Simulation summary

InTi3, (001) slab, ~10 Å thick ({10-10} of the parent hexagonal lattice); r2SCAN; D(E) averaged from about 0.2 eV below to about 0.2 eV above E_F: 0.989 states/eV per atom
ordered Ta0.5Nb0.5W2 (No. 164), (11-20) facet, 9.0 Å thick film; PBEsol; D(E) averaged from about 0.2 eV below to about 0.2 eV above E_F: 0.720 states/eV per atom
AlAu5Mg4 (No. 123), (101) facet, 12.7 Å thick film; HISS (remark: doubtful); D(E) averaged from about 0.2 eV below to about 0.2 eV above E_F: 0.243 states/eV per atom
NiIr2Sc3 (No. 123); WC; D(E) averaged from about 0.2 eV below to about 0.2 eV above E_F: 0.440 states/eV per atom
AlGaZn2Ca (No. 119); EV93; D(E) averaged from about 0.2 eV below to about 0.2 eV above E_F: 0.337 states/eV per atom
Al3Pd4Ti (No. 166), (11-20) facet, 4.3 Å thick film; WC; D(E) averaged from about 0.2 eV below to about 0.2 eV above E_F: 0.741 states/eV per atom
ordered W0.5Mo0.5Ge (No. 187), (11-20) facet, 11.1 Å thick film; TASK; D(E) averaged from about 0.2 eV below to about 0.2 eV above E_F: 0.343 states/eV per atom
CoRuZrSc (No. 216), (110) facet, 8.9 Å thick film; PBEsol; D(E) averaged from about 0.2 eV below to about 0.2 eV above E_F: 0.844 states/eV per atom
W3MoCr2 (P4/mmm), (101) surface, 11.6 Å film; r2SCAN+rVV10; D(E) averaged from about 0.2 eV below to about 0.2 eV above E_F: 0.830 states/eV per atom
ordered Ta0.5Nb0.5W (No. 225), (110) facet, 6.8 Å thick film; HISS; D(E) averaged from about 0.2 eV below to about 0.2 eV above E_F: 0.728 states/eV per atom
Pd3Ti2 (No. 63), (110) facet, 8.9 Å thick film; r2SCAN; D(E) averaged from about 0.2 eV below to about 0.2 eV above E_F: 0.833 states/eV per atom
CuYBC (No. 129); LDA; D(E) averaged from about 0.2 eV below to about 0.2 eV above E_F: 0.273 states/eV per atom; G_VRH: 91.61 GPa; E_Hill: 230.8 GPa; C11: 276.9 GPa; C12: 116.8 GPa; C13: 93.28 GPa
V3C2 (No. 63), (010) facet, 13.9 Å thick film; PBEsol; D(E) averaged from about 0.2 eV below to about 0.2 eV above E_F: 0.577 states/eV per atom
RuMgAs (No. 189), (10-10) facet, 11.6 Å thick film; rMS-RPBEl; D(E) averaged from about 0.2 eV below to about 0.2 eV above E_F: 0.583 states/eV per atom
Ni2MnGa (I4/mmm), (100) surface, 7.5 Å film; LDA; D(E) averaged from about 0.2 eV below to about 0.2 eV above E_F: 0.760 states/eV per atom; DOS spin polarization near E_F: -16.72 %; largest on-site spin moment: 3.682 Bohr magnetons
AgIrMoW (No. 25); r2SCAN+SOC; D(E) averaged from about 0.2 eV below to about 0.2 eV above E_F: 0.740 states/eV per atom
Mo3V3Si2 (No. 155), (10-10) facet, 3.9 Å thick film; HSE06; D(E) averaged from about 0.2 eV below to about 0.2 eV above E_F: 0.643 states/eV per atom
TaNb2C3 (P4/nmm), (100) surface, 4.7 Å film; PBEsol; D(E) averaged from about 0.2 eV below to about 0.2 eV above E_F: 0.637 states/eV per atom
AgPt (No. 59), (010) facet, 4.7 Å thick film; HSE06; D(E) averaged from about 0.2 eV below to about 0.2 eV above E_F: 0.472 states/eV per atom
Ga2Au2ScY, (11-20) slab, ≈9 Å thick, Au → Hg substitution at the outermost Au sites; r2SCAN; D(E) averaged from about 0.2 eV below to about 0.2 eV above E_F: 0.644 states/eV per atom
Pd3V (No. 194), (0001) facet, 6.6 Å thick film; MVS; D(E) averaged from about 0.2 eV below to about 0.2 eV above E_F: 1.059 states/eV per atom; DOS spin polarization near E_F: 67.52 %; largest on-site spin moment: 2.084 Bohr magnetons
Sn4S5 (No. 87), (001) facet, 5.5 Å thick film; LDA; D(E) averaged from about 0.2 eV below to about 0.2 eV above E_F: 0.410 states/eV per atom
Au4Rh, (101) slab, t_film ≈ 10 Å, surface ∥ parent {531}_cubic, outermost Au → Pt; r2SCAN (remark: doubtful); D(E) averaged from about 0.2 eV below to about 0.2 eV above E_F: 0.919 states/eV per atom
Pt3SeTe5 (P31m); SG4; D(E) averaged from about 0.2 eV below to about 0.2 eV above E_F: 0.387 states/eV per atom
ordered Hf0.5Ti0.5SeTe (No. 8), atomically thin sheet, 1 ML; r2SCAN+D3(BJ); D(E) averaged from about 0.2 eV below to about 0.2 eV above E_F: 0.225 states/eV per atom
AuCu2In4 (C2/m), (100) surface, 7.1 Å film; r2SCAN+SOC; D(E) averaged from about 0.2 eV below to about 0.2 eV above E_F: 0.320 states/eV per atom
CaLa2Te3, (10-10) film, about 12 Å thick ({211} on the underlying cubic axes); r2SCAN; D(E) averaged from about 0.2 eV below to about 0.2 eV above E_F: 0.691 states/eV per atom
Ir6Al2B (Fm-3m), (111) surface, 9.1 Å film; r2SCAN; D(E) averaged from about 0.2 eV below to about 0.2 eV above E_F: 0.830 states/eV per atom
IrRh2In4 (R-3m); r2SCAN; D(E) averaged from about 0.2 eV below to about 0.2 eV above E_F: 0.487 states/eV per atom
platinum (No. 225), (001) facet, 9.8 Å thick film; TM; D(E) averaged from about 0.2 eV below to about 0.2 eV above E_F: 1.733 states/eV per atom
Ag2RuSc3 (No. 123), (110) facet, 6.9 Å thick film; PBEsol; D(E) averaged from about 0.2 eV below to about 0.2 eV above E_F: 0.878 states/eV per atom
Al3AuIr2Zr3 (No. 189); PBEsol; D(E) averaged from about 0.2 eV below to about 0.2 eV above E_F: 0.299 states/eV per atom; G_VRH: 69.58 GPa; E_Hill: 183.2 GPa; C11: 270.4 GPa; C12: 103.4 GPa; C13: 143.7 GPa